Simulation summary

amorphous InGaZnO4 of low density (4.75 g/cm³), O atom (neighbours Ga at 1.80 Å (which has 4 O), Zn at 1.90 Å (4 O), Zn at 2.01 Å (4 O); 1.72 Å from the defect) at an O vacancy (charge +2; the missing O was bonded to 1 In, 1 Ga and 1 Zn; nearest metals Zn at 1.7 Å, In at 2.3 Å, Ga at 2.3 Å, Ga at 3.3 Å and Zn at 3.5 Å)
functional: r2SCAN meta-GGA
remark: not checked against measurements; a learned potential made the glass; without the cell's charged background, about 0.2 eV higher per unit of positive charge; with the core hole its sign may differ
initial-state contribution to the O 1s binding energy shift from the average over O atoms in the defect-free film: 0.66 eV
initial-state O 1s core-level binding energy shift relative to the same atom in the defect-free structure: 0.92 eV